Computed values

| crystal | space group | case | theory | atomic volume [Å³ per atom] |
|---|---|---|---|---|
| In3Al2P2As3 | R3m | +0.5% isotropic strain within the (0001) plane | GFN1-xTB (tight binding) | 25 |
| YTiSb | P4/nmm | - | DFT-HSE06 | 23 |
| MgAgZn | P-6m2 | - | LAK | 18 |
| Y4SiGeS2 | I-4m2 | - | SCAN+rVV10 | 23 |
| AlSiS | R-3m | -0.75% isotropic strain within the (0001) plane | r2SCAN+D3(BJ) | 21 |
| Co3PtSi4 | R3 | - | DFT-r2SCAN | 11 |
| Zr2SiGeTeSe | Pmm2 | - | DFT-HSE06 | 21 |
| Sr2ThLi2S5 | C2/m | - | HISS+SOC | 23 |
| Hf2ZrS6 | Cm | uniaxially strained by +2% along [100] | DFT-r2SCAN | 23 |
| CaLaNiCu | Amm2 | - | DFT-PBEsol | 22 |
| YSc2Cu3O6 | C2/m | - | DFT-HSE06 | 14 |
| Y4N3 | I4/mmm | - | vdW-DF2 | 18 |